Computed values

Calculations on a van der Waals stack of 4 WSe$_2$ monolayers arranged as AbA/BcB/AbA/BcB (sites lettered from the bottom, anions in capitals) with HSE06 on r2SCAN+rVV10 geometries (remark: not checked against measurements) yield a vacuum-aligned VBM at Γ (upper-side vacuum) of -5.284 eV, a layer-resolved VBM weight (layer 1, numbered bottom to top) of 10 %, a layer-resolved VBM weight (layer 2, numbered bottom to top) of 43 %, a layer-resolved VBM weight (layer 3, numbered bottom to top) of 37 %, a layer-resolved VBM weight (layer 4, numbered bottom to top) of 10 % and an E$_{CBM}$(0.53 Γ→K) − E$_{vac}$ (top side) of -3.591 eV.